CdMgLi₂As₂ (P4̄m2, no. 115) was studied in PBEsol, where its lowest zone-centre optic mode frequency (negative when imaginary) equals 81.89 cm-1.